[r2SCAN+rVV10] ThNI (thorium nitride iodide), ultrathin sheet: valence band maximum below the vacuum level = 6.25 eV
[r²SCAN] Li3Tl2Br5(010) surface (C2/m, monoclinic), t_film = 4.2 Å: valence band maximum below the vacuum level = 6.73 eV
[HSE06] Rb4OBr2 (I4/mmm), (100) surface, 5.4 Å film: valence band maximum below the vacuum level = 3.08 eV
[r2SCAN+D3(BJ)] Hf3Zr2S5Se5 (Cm), sheet, 1 layer: valence band maximum below the vacuum level = 6.13 eV
[BLYP] Si2Se, neutral Si_Se in a sheet, periodic cell with 24 atoms: valence band maximum below the vacuum level = 4.69 eV
[r²SCAN] TaSi2C3(100) surface (I-4m2, tetragonal), t_film = 6.3 Å: valence band maximum below the vacuum level = 4.22 eV
[HISS] TiSnS3Se (Cm, monoclinic), ultrathin sheet, 2-layer slab (remark: doubtful): valence band maximum below the vacuum level = 7.01 eV
[HSE06] HgSnS(010) surface (P2_1/m, monoclinic), t_film = 9.9 Å: valence band maximum below the vacuum level = 4.20 eV
[HISS] CaSnTeO6 (P312), (11-20) surface, 10.6 Å film: valence band maximum below the vacuum level = 8.71 eV
[r²SCAN] KZnP(11-20) surface (P6_3/mmc, hexagonal), t_film = 10.1 Å: valence band maximum below the vacuum level = 4.04 eV
[r²SCAN] SrH2PbO2Br2 (Cm), (010) surface, 6.0 Å film: valence band maximum below the vacuum level = 5.57 eV
[r²SCAN] CaMgGe (Pnma), (100) surface, 18.5 Å film: valence band maximum below the vacuum level = 2.11 eV
[HSE06] TaN (tantalum nitride) (I4_1md, tetragonal), (110)-oriented surface, t_film = 17.4 Å: valence band maximum below the vacuum level = 3.10 eV
[LDA] wolframite-type magnesium tungstate(001) surface, t_film = 9.9 Å: valence band maximum below the vacuum level = 7.48 eV
[r2SCAN+D3(BJ)] Mg2Zn3S5 (I-4m2), (100) surface, 3.9 Å film: valence band maximum below the vacuum level = 6.58 eV
[HSE06] Gd2S3-type scandium oxide(100) surface, t_film = 8.4 Å: valence band maximum below the vacuum level = 7.41 eV
[PBEsol] ordered Cd0.2Hg0.8Te(010) surface (Imm2, orthorhombic), t_film = 11.5 Å: valence band maximum below the vacuum level = 4.92 eV
[HSEsol] Ca2CdO3, film with its surfaces parallel to the (001) planes, ~10 Å slab cut parallel to the {110} planes of the cubic parent structure: valence band maximum below the vacuum level = 4.21 eV
[r²SCAN] Ga2V2O7(110) surface (C2/m, monoclinic), t_film = 9.7 Å: valence band maximum below the vacuum level = 4.73 eV
[TASK] Ca4MgTe5(11-20) surface (R-3m, rhombohedral), t_film = 8.8 Å: valence band maximum below the vacuum level = 4.65 eV
[HSE06+D3(BJ)] VSn3SSe7 (Pm, monoclinic), ultrathin sheet, 1 layer thick (remark: doubtful: this k-mesh is coarse for a metal): valence band maximum below the vacuum level = 6.34 eV
[PBEsol+D3] MgZn2N2(10-11) surface (P-3m1, trigonal), t_film = 7.7 Å: valence band maximum below the vacuum level = 3.83 eV
[vdW-DF-cx] BaAuBiSe3(001) surface (P2_1/m, monoclinic), t_film = 9.1 Å: valence band maximum below the vacuum level = 5.13 eV
[HSE06] LiCaCoH6(110) surface (F-43m, cubic), t_film = 4.7 Å: valence band maximum below the vacuum level = 6.42 eV